{"formula": "Ti3PdO", "sg": "I4/mcm, No. 140", "xc": "r2SCAN", "crystallographic density Dx [g/cm3]": 6.47, "formation energy with respect to competing phases [meV per atom]": 20, "energy of cohesion [eV/atom]": 5.61, "D(EF) [per eV per atom]": 0.67}
{"formula": "LaAs5O9", "sg": "Cm, No. 8", "xc": "r2SCAN+rVV10", "crystallographic density Dx [g/cm3]": 4.45, "formation energy with respect to competing phases [meV per atom]": 277, "energy of cohesion [eV/atom]": 4.52}
{"formula": "HfGa3", "sg": "I4/mmm, No. 139", "xc": "r2SCAN", "crystallographic density Dx [g/cm3]": 9.64, "formation energy with respect to competing phases [meV per atom]": -35, "energy of cohesion [eV/atom]": 4.13, "D(EF) [per eV per atom]": 0.23}
{"formula": "Nb3SeS3", "sg": "P6_3/m, No. 176", "xc": "r2SCAN", "crystallographic density Dx [g/cm3]": 5.24, "formation energy with respect to competing phases [meV per atom]": 38, "energy of cohesion [eV/atom]": 5.58, "D(EF) [per eV per atom]": 0.44}
{"formula": "chalcopyrite magnesium germanium arsenide", "xc": "r2SCAN", "crystallographic density Dx [g/cm3]": 4.16, "formation energy with respect to competing phases [meV per atom]": 8, "energy of cohesion [eV/atom]": 3.19}
{"formula": "LiMgPdSn-type MnFeCoGa", "xc": "r2SCAN", "crystallographic density Dx [g/cm3]": 8.20, "formation energy with respect to competing phases [meV per atom]": 161, "energy of cohesion [eV/atom]": 3.94, "D(EF) [per eV per atom]": 0.44}
{"formula": "Mg2SnSiN4", "sg": "I-42m, No. 121", "xc": "r2SCAN", "crystallographic density Dx [g/cm3]": 4.33, "formation energy with respect to competing phases [meV per atom]": 74, "energy of cohesion [eV/atom]": 4.67}
{"formula": "CdIn2SiAs4", "sg": "I-42m, No. 121", "xc": "r2SCAN", "crystallographic density Dx [g/cm3]": 5.31, "formation energy with respect to competing phases [meV per atom]": 5, "energy of cohesion [eV/atom]": 3.04}
{"formula": "protactinium diantimonide", "sg": "P4/nmm, No. 129", "xc": "rev-vdW-DF2", "crystallographic density Dx [g/cm3]": 9.69, "formation energy with respect to competing phases [meV per atom]": -102, "D(EF) [per eV per atom]": 0.92}
{"formula": "Cs3Au3As2", "sg": "R-3m, No. 166", "xc": "r2SCAN", "crystallographic density Dx [g/cm3]": 6.99, "formation energy with respect to competing phases [meV per atom]": -57, "energy of cohesion [eV/atom]": 2.87}
{"formula": "ScSbTe3", "sg": "Pnma, No. 62", "xc": "r2SCAN", "crystallographic density Dx [g/cm3]": 5.40, "formation energy with respect to competing phases [meV per atom]": 12, "energy of cohesion [eV/atom]": 3.45}
{"formula": "Na2SiP2", "sg": "Ibam, No. 72", "xc": "r2SCAN+rVV10", "crystallographic density Dx [g/cm3]": 2.11, "formation energy with respect to competing phases [meV per atom]": -43, "energy of cohesion [eV/atom]": 3.35}
{"formula": "CaCoGe2O6", "sg": "C2/c, No. 15", "xc": "r2SCAN+U", "crystallographic density Dx [g/cm3]": 4.72, "formation energy with respect to competing phases [meV per atom]": -1}
{"formula": "Ag2CdSiTe3Se", "sg": "P1", "xc": "r2SCAN", "crystallographic density Dx [g/cm3]": 5.65, "formation energy with respect to competing phases [meV per atom]": 28, "energy of cohesion [eV/atom]": 2.88}
{"formula": "Lu5Ni2Bi", "sg": "I4/mcm, No. 140", "xc": "r2SCAN", "crystallographic density Dx [g/cm3]": 10.75, "formation energy with respect to competing phases [meV per atom]": 9, "energy of cohesion [eV/atom]": 4.60, "D(EF) [per eV per atom]": 0.93}
{"formula": "monoclinic NaSbS2", "sg": "C2/c", "xc": "r2SCAN", "crystallographic density Dx [g/cm3]": 3.56, "formation energy with respect to competing phases [meV per atom]": -55, "energy of cohesion [eV/atom]": 3.19, "lab value": "NaSbS2 (β, NaCl type, high-temperature modification, Fm-3m): density = 3.6 g/cm³ (X-ray density)"}